With DFT-PBE, we obtain for ScGa$_{2}$AlO$_{6}$ (space group No. 146) an energy of mixing from Ga3AlO6 and Sc3AlO6 in the R3 structure of 12.85 meV/atom.